According to r2SCAN meta-GGA, the recoil ejection of HfS4 from the surface of rearranged form of bare monoclinic HfO2(001), then modified (O replaced by S: 8.5 per nm²) (kick along the outward normal to the group HfS4 as a whole with ligands that it shared with its neighbours, which has 2 Hf-O and 7 S-Hf bonds to the surface and whose Hf lies 1.38 Å below the highest atom, 1.06 nm² cell at 0 K) has a mean d_Hf-O to the surface prior to the kick of 2.17 angstrom, a mean d_S-Hf to the surface prior to the kick of 2.58 angstrom, a mean d_Hf-S within the group before the kick of 2.50 angstrom, a pre-recoil total Bader charge of the fragment of -2.04 e, a net Bader charge of the kicked hafnium atom prior to recoil of 2.27 e and an average Bader charge on the bonded Hf neighbours prior to recoil of 2.44 e.